Calculated properties

## pristine rhodium (111) substrate, C atom (bonded to 2 H and 2 C; one of 2 alike) of intact adsorbed Ru(EtCp)2, adsorbed at a surface density of 1.01 × 10¹⁴ per cm²
r2SCAN ΔSCF on r2SCAN+rVV10 geometries results
remark: not checked against measurements; partly dissociated, with a bond stretched by over 18%
core-level C 1s binding-energy shift (relative to C bonded to 2 H and 2 C in gaseous Ru(EtCp)2, after adding the adsorbate-free surface's work function): -0.47 eV
initial-state part of the C 1s shift (relative to C bonded to 2 H and 2 C in gaseous Ru(EtCp)2, after adding the adsorbate-free surface's work function): 1.56 eV
final-state (screening) part of the C 1s shift (relative to C bonded to 2 H and 2 C in gaseous Ru(EtCp)2, after adding the adsorbate-free surface's work function): -2.03 eV

## Au_2 on clean rutile TiO2(110), minimum-energy configuration found, non-reacted with the surface
HSE06+D3(BJ)//r2SCAN+rVV10 results
remark: the same calculation in r2SCAN+rVV10 missed its lab check; depends on the slab's thickness
energy gain per atom on clustering of isolated adatoms (positive if clustering is favorable): 1.27 eV
detachment energy of one atom to an isolated adatom: 2.55 eV
mean adsorption energy per atom relative to free atoms (positive = exothermic): 2.08 eV

## amorphous gallium zinc oxide with an atomic Ga:Zn ratio of 1:5, O atom (neighbours Zn at 1.96 Å (which has 4 O), Zn at 1.96 Å (4 O), Zn at 2.01 Å (4 O), Zn at 2.02 Å (4 O)), melt-quench model no. 7, without defects, 1 eV smearing, energy calibration from the experimental ZnO peak position
r2SCAN with half a core hole results
remark: such values missed their lab check; a learned potential made the glass
oxygen K-edge XAS onset (0.25 Mb cross-section threshold): 531.63 eV
O K-edge absorption centroid position in the 528–548 eV window: 539.15 eV
energy of the 1st of 3 peaks in the oxygen K-edge X-ray absorption spectrum: 534.3 eV
energy position of oxygen K-edge XANES peak 2 of 3: 537.9 eV
hν at O K-edge XAS peak 3 of 3: 544.9 eV

## PF* dissociation to F* and P* on the Co/Si-terminated CoSi2(110) surface
harmonic transition-state theory on RPBE//rev-vdW-DF2 results
log10 kf(200 °C) in s⁻¹: 7.5
log10 kf(300 °C) in s⁻¹: 8.3
log10 kf(400 °C) in s⁻¹: 8.9
log₁₀(k_−1/s⁻¹), reverse step, per site with θ = 1 for each reacting adsorbate, T = 300 °C: -2.4

## amorphous In-Ga-Zn oxide (In:Ga:Zn = 5:1:6), O atom (bonded to 2 In, 1 Ga and 1 Zn; 3.32 Å from the defect) at an O vacancy holding two H (charge +2; as one H on metal and a hydroxyl; the missing O was bonded to 2 In and 1 Ga; nearest metals Ga at 1.8 Å, In at 2.3 Å, In at 2.4 Å, Zn at 3.4 Å and Zn at 3.7 Å)
HSE06 on r2SCAN geometries results
remark: such values missed their lab check; a learned potential made the glass; the sign means little, as η is near 1
¹⁷O quadrupolar coupling constant C_Q: -3.08 MHz

## 1T-SnSe2 (monolayer, free-standing), defect: Pd adatom
dielectric-dependent range-separated hybrid r2SCAN results
remark: depends on the cell's size; the adatom has sunk in, nearly as a split interstitial; the defect holds the carrier little better than the perfect sheet does; such values missed their lab check
(2+/1+) level relative to the valence band maximum: -0.02 eV
(2+/1+) level's depth below the conduction band minimum: 2.38 eV
charge-state transition energy E(+2/+1) on the absolute vacuum scale: -7.07 eV

## O interstitial near the amorphous HfO2/amorphous InGaZnO4 interface, 6.1 Å into the amorphous InGaZnO4 from interface 1, bonded to 1 In + 1 O + 1 Zn at charge 0, bonded to 3 Ga + 1 In at charge -2
DFT (r2SCAN) results
remark: one site in one model; the glass itself may hold the carrier; the same calculation in HSE06 missed its lab check
(0/-2) charge transition level above the a-InGaZnO4 VBM: 0.89 eV

## dissociation of adsorbed H2 into 2 adsorbed H on Al/Ir-terminated IrAl(110) precovered with N(CH3)2 at 2.9 per nm², simulation cell of 1.02 nm² in the surface plane
rev-vdW-DF2 results
remark: not checked against measurements
reaction energy at infinite separation of the adsorbed species: -1.36 eV

## parallel bilayer of H-WTe2 on GaS in AbbA AbA stacking, atomic planes listed from the bottom, A/B/C for anions, layers strained to share one in-plane unit cell
r2SCAN+rVV10 results
remark: not checked against measurements
energy relative to AbbA BcB stacking: 61.11 meV per unit cell
van der Waals gap (distance between facing atomic planes): 4.038 Å
electrostatic potential jump from the vacuum below to the vacuum above: -13.5 mV

## rock-salt MgO, Mn incorporated on the Mg sublattice, charge +1, spin 2, about D4h symmetry, nucleus: Mg with 6 O at 2.07 to 2.11 Å, 4.24 Å from the atom with the most spin, mean of 2 alike
hybrid DFT (HSE06) results
²⁵Mg quadrupolar coupling constant CQ: -1.81 MHz
η_EFG: 0.00
Voronoi spin population of the atom: 0.005 electrons
site-projected net spin of s character (PAW sphere): 0.001 electrons
PAW-sphere p spin population of the atom: 0.001 electrons
d-orbital spin population in the atom's PAW sphere: 0.001 electrons

## gas-phase ligand exchange between WCl5 and Al(C2H5)3 to form W(C2H5)Cl4 and Al(C2H5)2Cl
ωB97X-D3(BJ) results
new W–C bond length in the first product: 2.08 Å
W–C Mayer bond order in the first product (new bond): 1.05
Hirshfeld charge of W in the first product: 0.52 e
new Al–Cl bond length in the second product: 2.11 Å
Mayer bond index for the Al-Cl bond formed in the second product: 1.14
q(Al) (Hirshfeld, second product): 0.56 e

## zinc-blende GaP [F-43m], Cd on Ga's site next to interstitial H, charge -1, spin 1/2, about C3v symmetry, nucleus: Ga with 4 P at 2.36 to 2.37 Å, 2.97 Å from the atom with the most spin, mean of 3 alike
hybrid DFT (HSE06) results
remark: this charge is never the stable one
Voronoi spin population of the atom: 0.005 electrons
site-projected net spin of s character (PAW sphere): 0.002 electrons
PAW-sphere p spin population of the atom: -0.001 electrons
d-orbital spin population in the atom's PAW sphere: 0.003 electrons

## the reaction Ta(NH2)(Cp)* → TaCp(NH)* + H* on N-terminated ε-TaN(10-11)
RPBE//rev-vdW-DF2 results
remark: this method puts whole depositions too far uphill
reaction energy at infinite separation of the adsorbed species: -1.04 eV

## wurtzite GaN [P63mc], Be on Ga's site next to F on N's site, net spin 1 μB at charge 0 and 0 μB at charge -1
DD-r2SCAN results
remark: one charge is never the lowest (negative U); such barriers missed their lab check, and real ones can be far lower
classical activation energy for electron capture at charge 0, from the CC diagram: 0.03 eV
Eb (Marcus), electron capture, q = 0: 0.03 eV
hole capture barrier from Marcus theory (initial charge state -1): 0.77 eV

## ZB GaAs, Be incorporated on the Ga sublattice neighboring a Ga antisite on the As site, charge +1, atom: Be with 3 As at 2.21 to 2.22 Å and 1 Ga at 2.79 Å, part of the defect
r2SCAN ΔSCF results
remark: such values missed their lab check, which had only other elements; the ground state's spin is unsure; one k-point can split like atoms by about 0.3 eV
Be 1s core-level shift with respect to Be_Ga in the -1 charge state: 0.65 eV

## FSG dielectric (SiOF) with [F] = 7 at.% (Si36F8O68), reaction Si-O + HBr → Si-Br + H-O of one molecule with one Si-O bond, cleavage of one 1.62 Å bond selected for a low-lying TS, attacked Si coordinated to 1 F and 3 O, departing O to 2 Si, bond angle 133° at that O
r2SCAN+rVV10 results
remark: this method missed its lab check on reaction energies; the glass is a bond-switching model
Gibbs free energy of reaction at 25 °C with each gas at 1 bar: 0.72 eV
Gibbs free energy of reaction at 400 °C with each gas at 1 bar: 1.27 eV
Gibbs free energy of reaction at 900 °C with each gas at 1 bar: 1.97 eV